| Formula | Symmetry | experimental value | Functional | Result |
|---|---|---|---|---|
| In2V2O7 | Fd-3m, #227 | - | r2SCAN+U | density 6.18 g/cm³; energy above competing phases 69 meV/atom |
| La3N2Cl3 | Cmcm, #63 | - | r2SCAN+rVV10 | density 5.13 g/cm³; energy above competing phases 39 meV/atom; cohesive energy 5.58 eV/atom |
| BaMg3TiN4 | Cm, #8 | - | DFT-r2SCAN | density 4.16 g/cm³; energy above competing phases -11 meV/atom; cohesive energy 4.65 eV/atom |
| Sr2HfRuO6 | P2_1/c, #14 | - | DFT-r2SCAN | density 7.10 g/cm³; energy above competing phases 7 meV/atom; cohesive energy 6.17 eV/atom; states at Fermi level 0.23 per eV per atom |
| Ni2Pd13 | P-1, #2 | - | DFT-r2SCAN | density 11.43 g/cm³; energy above competing phases 12 meV/atom; cohesive energy 4.17 eV/atom; states at Fermi level 1.05 per eV per atom |
| cation-ordered wurtzite Zn3WN4 | - | - | DFT-r2SCAN | density 7.41 g/cm³; energy above competing phases -187 meV/atom; cohesive energy 4.35 eV/atom |
| MnFe7 | Fm-3m, #225 | - | DFT-r2SCAN | density 7.44 g/cm³; energy above competing phases 123 meV/atom; cohesive energy 4.36 eV/atom; states at Fermi level 0.71 per eV per atom |
| PtIn | C2/m, #12 | - | DFT-r2SCAN | density 13.65 g/cm³; energy above competing phases 54 meV/atom; cohesive energy 4.61 eV/atom; states at Fermi level 0.33 per eV per atom |
| Sb16Te3 | R-3m | - | r2SCAN+rVV10 | density 6.50 g/cm³; energy above competing phases 2 meV/atom; cohesive energy 2.76 eV/atom; states at Fermi level 0.05 per eV per atom |
| Mg3BN3 (magnesium boron nitride) | P6_3cm, #185 | Mg3BN3 (tetragonal, high-pressure phase): density 2.8 g/cm³ (calculated from lattice parameters) | DFT-r2SCAN | density 2.41 g/cm³; cohesive energy 4.71 eV/atom |
| YN | P63/mmc | YN (Fm-3m): density 5.89 g/cm³ (X-ray density), cohesive energy 1197 kJ/mol (heats of formation) | r2SCAN+rVV10 | density 5.02 g/cm³; energy above competing phases 129 meV/atom; cohesive energy 6.48 eV/atom |
| MgZnSi2P4 | I-4, #82 | - | DFT-r2SCAN | density 2.81 g/cm³; energy above competing phases 16 meV/atom; cohesive energy 3.71 eV/atom |